First-principles data

Li<sub>3</sub>Mg<sub>5</sub>SnAs<sub>3</sub> [R3m, rhombohedral] by r²SCAN -> ΔH<sub>f</sub> -0.70 eV atom⁻¹
C<sub>13</sub>H<sub>12</sub>ClN<sub>3</sub>O<sub>4</sub> [C2/c, monoclinic] by r2SCAN+rVV10 -> ΔH<sub>f</sub> -0.12 eV atom⁻¹
Ca3Au2Ga9 [Immm] by r²SCAN -> ΔH<sub>f</sub> -0.50 eV atom⁻¹
Sr<sub>2</sub>Mg<sub>3</sub>F<sub>10</sub> [C2/m, monoclinic] by r²SCAN -> ΔH<sub>f</sub> -3.96 eV atom⁻¹
Sc<sub>2</sub>Rh<sub>5</sub>GaB<sub>2</sub> [P4/mbm, tetragonal] by r²SCAN -> ΔH<sub>f</sub> -0.96 eV atom⁻¹
TaICl<sub>3</sub> [Immm, orthorhombic] by r2SCAN+rVV10 -> ΔH<sub>f</sub> -1.36 eV atom⁻¹
ZrTiBi [P4/nmm, tetragonal] by r²SCAN -> ΔH<sub>f</sub> -0.36 eV atom⁻¹
FeCo<sub>6</sub>Pt [C2/m, monoclinic] by r²SCAN -> ΔH<sub>f</sub> -0.02 eV atom⁻¹
KTl<sub>2</sub>NpCl<sub>8</sub> [P2/m, monoclinic] by r2SCAN+rVV10 -> ΔH<sub>f</sub> -1.70 eV atom⁻¹
Sc<sub>4</sub>Pt<sub>5</sub>Zn [P4/mmm, tetragonal] by r²SCAN -> ΔH<sub>f</sub> -1.19 eV atom⁻¹
Cr<sub>2</sub>Pt<sub>9</sub>Ga [P4/mmm, tetragonal] by r²SCAN -> ΔH<sub>f</sub> -0.38 eV atom⁻¹
CsBa<sub>2</sub>MoF<sub>8</sub> [P2/m, monoclinic] by r2SCAN+U -> ΔH<sub>f</sub> -3.50 eV atom⁻¹